V2SiO5 (space group Fddd), temperature: 600 by Boltzmann equation in the hybrid HSE06 -> mean relative phonon linewidth at 600 K (BTE, HSE06) 2.90 %, wave-like tunneling fraction of κ_L at 600 K from the Boltzmann transport equation with HSE06 15.00 %